Calculated properties

binary-encounter-Bethe (BEB) theory on G0W0 levels//ωB97X-D3(BJ) predicts that gaseous BHI (name: hydridoiodoboron) (remark: not checked against measurements) has an electron energy at the peak of the ionization cross section of 56 eV. binary-encounter-Bethe (BEB) theory on G0W0 levels//ωB97X-D3(BJ) predicts that gaseous SnF3Cl (name: chlorotrifluorotin) (remark: not checked against measurements) has an electron energy at the peak of the ionization cross section of 94 eV. binary-encounter-Bethe (BEB) theory on G0W0 levels//ωB97X-D3(BJ) gives gaseous SiHBrI (name: bromoiodosilyl radical) (remark: not checked against measurements) an electron energy at the peak of the ionization cross section of 56 eV. binary-encounter-Bethe (BEB) theory on G0W0 levels//ωB97X-D3(BJ) gives gaseous B(SMe)3 (name: tris(methanethiolato)borane) (remark: not checked against measurements) an electron energy at the peak of the ionization cross section of 64 eV. binary-encounter-Bethe (BEB) theory on G0W0 levels//ωB97X-D3(BJ) gives gaseous iPr-fmd (name: the neutral radical of the N,N'-diisopropylformamidinato ligand) (remark: not checked against measurements) an electron energy at the peak of the ionization cross section of 75 eV. binary-encounter-Bethe (BEB) theory on G0W0 levels//ωB97X-D3(BJ) gives gaseous BMe3(NMe3) (name: trimethyl(trimethylamine)boron) (remark: not checked against measurements) an electron energy at the peak of the ionization cross section of 72 eV. binary-encounter-Bethe (BEB) theory on G0W0 levels//ωB97X-D3(BJ) predicts that gaseous SiH2(OMe2) (name: (dimethyl ether)dihydridosilicon) (remark: not checked against measurements) has an electron energy at the peak of the ionization cross section of 66 eV. binary-encounter-Bethe (BEB) theory on G0W0 levels//ωB97X-D3(BJ) predicts that gaseous SnCp(OH) (name: (cyclopentadienyl)(hydroxo)tin) (remark: not checked against measurements) has an electron energy at the peak of the ionization cross section of 69 eV. binary-encounter-Bethe (BEB) theory on G0W0 levels//ωB97X-D3(BJ) predicts that gaseous C5Me5 (name: pentamethylcyclopentadienyl radical) (remark: not checked against measurements) has an electron energy at the peak of the ionization cross section of 70 eV. binary-encounter-Bethe (BEB) theory on G0W0 levels//ωB97X-D3(BJ) gives gaseous BMe2(Me-amd) (name: (N,N'-dimethylacetamidinato)dimethylborane) (remark: not checked against measurements) an electron energy at the peak of the ionization cross section of 73 eV. binary-encounter-Bethe (BEB) theory on G0W0 levels//ωB97X-D3(BJ) gives gaseous S3 (name: trisulfur) (remark: not checked against measurements) an electron energy at the peak of the ionization cross section of 60 eV. binary-encounter-Bethe (BEB) theory on Hartree-Fock orbitals with an ωB97M-V threshold predicts that gaseous Se(OH)(OtBu) (name: (tert-butoxo)(hydroxo)selenium) (remark: not checked against measurements) has an electron energy at the peak of the ionization cross section of 78 eV.